At the DFT-PBEsol level, a (112̄0)-oriented surface of Ti₃WAl₂C₂ in P3m1 (t_film = 6.0 Å) shows a surface energy of 2.8 J/m2.
At the DFT-PBEsol level, a (110)-oriented surface of AuBi in Fm3̄m (t_film = 6.2 Å) shows a surface energy of 0.6 J/m2.
According to HSE12s, a (101̄0)-oriented surface of Y₃NiAl₃Ge₂ in P6̄2m (t_film = 11.9 Å) (remark: doubtful: it includes the strain energy of another functional's geometry) has a surface energy of 1.2 J/m2.
At the DFT-PBEsol level, the (100) surface of Al3As2Sb in Pmn21 (12.4 Å film) shows a surface energy of 0.7 J/m2.
According to PET-OMat-S (machine-learned potential), a (100)-oriented surface of CrSi in P4/nmm (t_film = 10.5 Å) has a surface energy of 2.6 J/m2.
At the DFT-PBEsol level, the (10-10) surface of YAuSi in P-62m (12.0 Å film) shows a surface energy of 1.7 J/m2.
At the PBEsol+D3 level, a (112̄0)-oriented surface of RbAgF₂ in R3̄m (t_film = 12.3 Å) (remark: doubtful: it includes the strain energy of another functional's geometry) shows a surface energy of 0.2 J/m2.
According to r2SCAN+D3(BJ), the (110) surface of Bi2Ge2O7 in C2/m (17.0 Å film) has a surface energy of 0.6 J/m2.
According to DFT (LDA), a (100)-oriented surface of MoPt₈ in I4/mmm (t_film = 8.3 Å) (remark: doubtful: it includes the strain energy of another functional's geometry) has a surface energy of 2.7 J/m2.
At the HISS level, a (001)-oriented surface of Sc₃Ag₂Ga₄ in C2/m (t_film = 21.8 Å) (remark: doubtful: it includes the strain energy of another functional's geometry) shows a surface energy of 1.2 J/m2.
According to r2SCAN+D4, a (100)-oriented surface of K₄AgCl₅ in I4 (t_film = 14.3 Å) (remark: doubtful: it includes the strain energy of another functional's geometry) has a surface energy of 0.2 J/m2.
According to r2SCAN+SOC, a (010)-oriented surface of LaZrNbN₃ in P2₁/m (t_film = 9.9 Å) (remark: doubtful: it includes the strain energy of another functional's geometry) has a surface energy of 1.9 J/m2.
According to DFT-PBEsol, the (10-10) surface of FrMnBr3 in P63/mmc (19.8 Å film) (remark: not the ground state) has a surface energy of 0.1 J/m2.
According to optB86b-vdW, a (010)-oriented surface of Ni₂B in Pnma (t_film = 9.6 Å) (remark: doubtful: it includes the strain energy of another functional's geometry) has a surface energy of 2.6 J/m2.
According to DFT (r2SCAN), a (100)-oriented surface of SrTiO₃ in P2₁/m (t_film = 16.1 Å) has a surface energy of 1.0 J/m2.
According to DFT-PBEsol, a (112̄0)-oriented surface of Pb₃Sn₂S₂Se₃ in R3m (t_film = 6.3 Å) (remark: doubtful: the cells may differ in a second way, such as a distortion that only some of them made, so their differences needn't come from the stated change) has a surface energy of 0.5 J/m2.
According to DFT (r2SCAN), a (100)-oriented surface of CaCu₂GeS₄ in I4̄2m (t_film = 14.5 Å) has a surface energy of 0.7 J/m2.
According to DFT-PBEsol, the (11-20) surface of SrPdNiZn in R3m (8.5 Å film) has a surface energy of 1.1 J/m2.
According to hybrid DFT (HSE06), a (001)-oriented surface of Fe₂Pd₈Au in C2/m (t_film = 11.8 Å) (remark: doubtful: it includes the strain energy of another functional's geometry) has a surface energy of 1.7 J/m2.
At the DFT (r2SCAN) level, a (010)-oriented surface of TiTaMo₄ in Cmmm (t_film = 4.8 Å) shows a surface energy of 3.9 J/m2.
At the hybrid DFT (HSE06) level, a (010)-oriented surface of Ga₂NP in Cm (t_film = 8.8 Å) shows a surface energy of 0.6 J/m2.
According to DFT (r2SCAN), the (100) surface of Ca2Pd2Ag in Immm (6.7 Å film) has a surface energy of 1.0 J/m2.
According to DFT (r2SCAN), a (101̄0)-oriented surface of SrTe in P6₃/mmc (t_film = 15.9 Å) has a surface energy of 0.5 J/m2.
At the vdW-DF2 level, a (110)-oriented surface of V₂RhPd₂ in I4/mmm (t_film = 7.6 Å) (remark: doubtful: it includes the strain energy of another functional's geometry) shows a surface energy of 1.6 J/m2.
According to DFT-PBEsol, the (010) surface of SrPt2SnAs in P21/m (4.5 Å film) has a surface energy of 0.8 J/m2.
At the AM05 level, a (010)-oriented surface of Ti₂ZnGe₃ in Amm2 (t_film = 5.5 Å) (remark: doubtful: it includes the strain energy of another functional's geometry) shows a surface energy of 2.1 J/m2.
According to r2SCAN+SOC, a (110)-oriented surface of Sc₅In₄Ga in P4/mmm (t_film = 9.0 Å) (remark: doubtful: it includes the strain energy of another functional's geometry) has a surface energy of 1.0 J/m2.
At the DFT-PBEsol level, a (110)-oriented surface of LaTa₂Ru₃ in P4/mmm (t_film = 6.6 Å) shows a surface energy of 2.1 J/m2.
At the DFT-PBEsol level, a (112̄0)-oriented surface of CaPdCuGa in R3m (t_film = 17.1 Å) shows a surface energy of 1.2 J/m2.
According to DFT-PBEsol, a (100)-oriented surface of Sc₃SiN in P4/mbm (t_film = 9.1 Å) has a surface energy of 1.6 J/m2.
At the hybrid DFT (HSE06) level, a (010)-oriented surface of Zr₂NiS₄ in Cm (t_film = 3.6 Å) shows a surface energy of 0.6 J/m2.
At the DFT (r2SCAN) level, a (100)-oriented surface of LaAuO₃ in P2₁/m (t_film = 7.6 Å) shows a surface energy of 0.7 J/m2.